Hf3VP4 (space group P3m1)
functional: r2SCAN
Hf 5d projected DOS at the Fermi level (states/eV per Hf atom): 0.40
V 3d projected DOS at the Fermi level (states/eV per V atom): 0.48
P 3p projected DOS at the Fermi level (states/eV per P atom): 0.070

cubic Sr2Ca6IrPt (space group Fm-3m)
functional: r2SCAN
ΔHf: -0.34 eV/atom